Computed values

Q: What does GGA-PBEsol give for SnSiO4 (Cmmm)?
A: The onset of strong absorption (10 per μm) is 4.346 eV, the reflectance at 589 nm is 12.36 %, the refractive index at 589 nm is 2.084, the extinction coefficient at 589 nm is 0.000, the refractive index at 193 nm is 2.361 and the extinction coefficient at 193 nm is 0.562.

Q: What does mTASK give for K6OS2 (P-3m1)?
A: The onset of strong absorption (10 per μm) is 6.832 eV, the reflectance at 589 nm is 4.830 %, the refractive index at 589 nm is 1.563, the extinction coefficient at 589 nm is 0.000, the refractive index at 193 nm is 1.889 and the extinction coefficient at 193 nm is 0.022.

Q: What does r2SCAN+rVV10 give for Ga2S2Te (I4_1md)?
A: The onset of strong absorption (10 per μm) is 2.863 eV, the reflectance at 589 nm is 23.20 %, the refractive index at 589 nm is 2.858, the extinction coefficient at 589 nm is 0.000, the refractive index at 193 nm is 2.035 and the extinction coefficient at 193 nm is 1.936.

Q: What does GGA-PBEsol give for lithium niobate-type zinc metagermanate?
A: The onset of strong absorption (10 per μm) is 3.566 eV, the reflectance at 589 nm is 16.04 %, the refractive index at 589 nm is 2.336, the extinction coefficient at 589 nm is 0.028, the refractive index at 193 nm is 2.301 and the extinction coefficient at 193 nm is 0.718.

Q: What does TM give for Pb3SnSeSTe2 (Cm) (1/1 superlattice)?
A: The onset of strong absorption (10 per μm) is 1.156 eV, the reflectance at 589 nm is 58.40 %, the refractive index at 589 nm is 5.903, the extinction coefficient at 589 nm is 3.019, the refractive index at 193 nm is 1.032 and the extinction coefficient at 193 nm is 1.757.

Q: What does TM give for Rb2Pb2AsBi (P3m1)?
A: The onset of strong absorption (10 per μm) is 1.026 eV, the reflectance at 589 nm is 40.68 %, the refractive index at 589 nm is 3.625, the extinction coefficient at 589 nm is 1.747, the refractive index at 193 nm is 0.845 and the extinction coefficient at 193 nm is 1.464.

Task: estimate the B3LYP result for Ga4Se4TeS (Imm2) (1/1 superlattice).
Answer: onset of strong absorption (10 per μm) 3.678 eV, reflectance at 589 nm 18.56 %, refractive index at 589 nm 2.514, extinction coefficient at 589 nm 0.000, refractive index at 193 nm 2.539 and extinction coefficient at 193 nm 1.782

Q: What does GGA-PBEsol give for SnGeO4 (Cmmm)?
A: The onset of strong absorption (10 per μm) is 3.568 eV, the reflectance at 589 nm is 15.40 %, the refractive index at 589 nm is 2.282, the extinction coefficient at 589 nm is 0.133, the refractive index at 193 nm is 2.411 and the extinction coefficient at 193 nm is 0.656.

Task: estimate the evGW0@r2SCAN result for MgSnO3 (magnesium metastannate) (Cmcm).
Answer: onset of strong absorption (10 per μm) 5.509 eV, reflectance at 589 nm 8.905 %, refractive index at 589 nm 1.851, extinction coefficient at 589 nm 0.000, refractive index at 193 nm 2.097 and extinction coefficient at 193 nm 0.277

Q: What does r2SCAN meta-GGA give for Pb2H2O2ClBr (P3m1)?
A: The onset of strong absorption (10 per μm) is 3.980 eV, the reflectance at 589 nm is 14.48 %, the refractive index at 589 nm is 2.229, the extinction coefficient at 589 nm is 0.000, the refractive index at 193 nm is 1.887 and the extinction coefficient at 193 nm is 1.566.

Q: What does PBEsol0 give for LaAuO3 (Ama2)?
A: The onset of strong absorption (10 per μm) is 4.623 eV, the reflectance at 589 nm is 14.09 %, the refractive index at 589 nm is 2.202, the extinction coefficient at 589 nm is 0.000, the refractive index at 193 nm is 2.388 and the extinction coefficient at 193 nm is 0.745.

Task: estimate the r2SCAN meta-GGA result for ZrCuSiAs-type LaZnAsO (P4/nmm).
Answer: onset of strong absorption (10 per μm) 2.640 eV, reflectance at 589 nm 31.69 %, refractive index at 589 nm 3.576, extinction coefficient at 589 nm 0.032, refractive index at 193 nm 1.591 and extinction coefficient at 193 nm 1.985

Task: estimate the GGA-PBEsol result for InVO4 (indium vanadate) (I4_1/a).
Answer: onset of strong absorption (10 per μm) 2.870 eV, refractive index at 589 nm 2.784 and refractive index at 193 nm 2.078

Task: estimate the HSE06 hybrid DFT result for LiBS2 (lithium metathioborate) (I-42d).
Answer: onset of strong absorption (10 per μm) 5.428 eV, reflectance at 589 nm 16.18 %, refractive index at 589 nm 2.346, extinction coefficient at 589 nm 0.000, refractive index at 193 nm 3.540 and extinction coefficient at 193 nm 1.462

Task: estimate the GGA-PBEsol result for Pb3SnSe2Te2 (Cm).
Answer: onset of strong absorption (10 per μm) 0.971 eV, reflectance at 589 nm 68.22 %, refractive index at 589 nm 5.463, extinction coefficient at 589 nm 5.195, refractive index at 193 nm 1.284 and extinction coefficient at 193 nm 1.705

Task: estimate the sX-LDA result for AlSb (P42/mnm).
Answer: onset of strong absorption (10 per μm) 2.450 eV, reflectance at 589 nm 34.80 %, refractive index at 589 nm 3.873, extinction coefficient at 589 nm 0.122, refractive index at 193 nm 0.773 and extinction coefficient at 193 nm 2.388
Experimentally, AlSb (F-43m) has a refractive index of 3.2 (298 K).